Computed values

We ran HSE06 on r²SCAN geometries on an O atom (bonded to 2 Ga and 1 Zn at 1.82 to 2.03 Å) (the higher in coupling of 2 such) in InGaZnO4 (amorphous, low density, 5.53 g/cm³) (quenched structure 8, no defects) (remark: such values missed their lab check; a learned potential made the glass) and found that its ¹⁷O quadrupolar coupling constant C_Q is 5.52 MHz.